Calculated properties

W in Im-3m, step along [01-1] (that of faces tilted towards (111)) on the (211) surface, unreconstructed, one layer high; r²SCAN+rVV10 on rescaled PBEsol geometries (remark: not checked against measurements; not converged with the slab's thickness or the k-mesh; run without spin, though a magnetic state lies lower; not resolved from the numerical error); inverse-square step repulsion constant A (A/w² contribution to the step energy per length at separation w): -703 meV Å
cubic iridium (Ir) in Fm-3m, No. 225, step along [001] on the (110) surface, single-layer height, without reconstruction; PBEsol (remark: not checked against measurements; not converged with the slab's thickness or the k-mesh; not resolved from the numerical error); inverse-square step repulsion constant A (A/w² contribution to the step energy per length at separation w): 371 meV Å
tungsten disilicide (WSi2), step along [3-31] on the (110) surface, C11b structure, unreconstructed, one-layer-high step edge; PBEsol (remark: not checked against measurements; fitted to a few narrow terraces); inverse-square step repulsion constant A (A/w² contribution to the step energy per length at separation w): 484 meV Å